Simulation summary

pristine (101) facet of anatase TiO2, reacted SiCl4 (split into Cl3Si (on O and Ti) and Cl (on Ti)), coverage = 0.86/nm2 by r2SCAN on r2SCAN+rVV10 geometries (remark: other products may be lower) → E_vac(with adsorbate) − E_vac(without adsorbate) 0.18 eV
bare amorphous HfO2 substrate, reacted HBr (split into Br (on Hf) and H (on O)), coverage = 0.84/nm2 by r2SCAN on r2SCAN+rVV10 geometries (remark: one small patch, and a learned potential made the glass; other products may be lower) → E_vac(with adsorbate) − E_vac(without adsorbate) 0.14 eV